When TaW6Al (R-3m, rhombohedral) is calculated with HSE06, the ΔE_f is 0.02 eV/atom.

When Sr2RhCdN (P4/mmm, tetragonal) is calculated with WC, the ΔE_f is -0.64 eV/atom.

We ran HSE06 on K2BaIrO4 (I-4m2) and found that its ΔE_f is -1.60 eV/atom.

When Sc2MnCuIn4 (Amm2) is calculated with PBEsol, the ΔE_f is -0.20 eV/atom.

When Ta2CrGe3C6 (P3m1, trigonal) is calculated with MACE-MPA-0 (machine-learned potential), the ΔE_f is 0.31 eV/atom.

When C13H9BrN2O2S (P21/c) is calculated with r2SCAN+D3(BJ)-ATM, the ΔE_f is -0.11 eV/atom.

When K2CdSi (Cmcm, orthorhombic) is calculated with PBEsol, the ΔE_f is -0.02 eV/atom.

When Ti5Ir4Al (P4/mmm, tetragonal) is calculated with r2SCAN-L, the ΔE_f is -0.74 eV/atom.